Relaxed structures from a DFT study of the aqueous cleavage of the Ge-H bond of Ge(SiH3)3-H (a cluster model of SiGe) by acid hydrolysis with H3O⁺; 3 further explicit waters

They can include metastable forms and fragments. Learned potentials proposed many of the starting structures.

The reactants' complex (1 Ge, 19 H, 4 O and 3 Si atoms, charge +1, singlet), relaxed in B3LYP-D4 in a continuum of water:
27
pbc="F F F"
Si -3.837 0.189 0.034
Ge -1.464 -0.113 -0.033
Si -0.786 -0.714 -2.247
Si -0.825 -1.819 1.517
H -0.797 1.223 0.366
O 1.231 2.235 -1.572
O 2.591 0.933 0.186
O 1.327 1.03 2.429
O 2.908 -1.51 -0.559
H -4.516 -1.077 -0.349
H -4.283 0.568 1.401
H -4.26 1.254 -0.912
H -1.489 -1.961 -2.647
H 0.677 -0.958 -2.315
H -1.139 0.355 -3.216
H 0.617 -2.151 1.38
H -1.615 -3.048 1.243
H -1.086 -1.393 2.917
H 2.049 1.444 -0.515
H 1.634 3.09 -1.791
H 0.357 2.453 -1.207
H 2.69 -0.044 -0.102
H 2.09 0.972 1.076
H 0.443 1.405 2.28
H 1.749 1.623 3.072
H 2.117 -2.047 -0.383
H 3.618 -1.938 -0.053

The products' complex (1 Ge, 19 H, 4 O and 3 Si atoms, charge +1, singlet), relaxed in B3LYP-D4 in a continuum of water:
27
pbc="F F F"
Si 1.499 1.031 1.064
Ge -0.855 0.531 1.09
Si -1.554 -1.245 2.546
Si -2.309 2.441 0.992
H 2.168 -3.452 0.975
O 0.49 -2.099 -1.274
O -1.175 -0.263 -0.651
O 1.889 -0.216 -2.745
O -0.448 1.252 -2.578
H 2.274 -0.223 0.906
H 1.785 1.949 -0.064
H 1.845 1.684 2.351
H -2.999 -1.511 2.341
H -0.763 -2.463 2.247
H -1.308 -0.808 3.942
H -3.708 1.987 0.804
H -1.897 3.308 -0.139
H -2.177 3.176 2.273
H 1.108 -1.527 -1.789
H 1.003 -2.423 -0.516
H -0.559 -1.068 -0.843
H -0.964 0.389 -1.421
H 1.62 -3.159 1.416
H 2.207 -0.473 -3.626
H 2.661 0.178 -2.305
H -0.276 2.158 -2.276
H 0.442 0.847 -2.72
